Computed values

[isotropic Eliashberg theory in r²SCAN] Sr4NiPtCu2 (space group P-6m2, No. 187): r2SCAN superconducting transition temperature from isotropic Eliashberg theory = 0.0 K
[r²SCAN, from the Fermi surface] BaPdP (space group P2_13, No. 198): average plasma frequency = 1.53 eV
[r2SCAN meta-GGA] Sc5Sn3 (space group P63/mcm): vF (rms) = 1.94 10⁵ m/s
[r²SCAN+rVV10] NaRhF4 (space group Cmmm, No. 65): formation energy per atom = -2.2 eV per atom